Calculations on gaseous CFCl2 (name: dichlorofluoromethyl radical) with binary-encounter-Bethe (BEB) theory on G0W0 levels//ωB97X-D3(BJ) (remark: not checked against measurements) yield a total electron-impact ionization cross section at 10 eV of 0.0314 Å², a total electron-impact ionization cross section at 12 eV of 0.154 Å², a total electron-impact ionization cross section at 15 eV of 0.905 Å², a total electron-impact ionization cross section at 20 eV of 2.76 Å², a total electron-impact ionization cross section at 30 eV of 5.71 Å² and a total electron-impact ionization cross section at 50 eV of 8.40 Å².
Calculations on a H interstitial paired with a W substitutional on Hf in m-HfO2 (total spin moment of 2 μB in the -1 charge state and 1 μB in the -2 charge state, with a metastable structure in the -2 charge state) with r2SCAN meta-GGA (remark: one charge would lose its carrier to a band; this method missed its lab check) yield a transition level above valence band (-1/-2) of 4.73 eV and a transition level below conduction band (-1/-2) of -0.15 eV.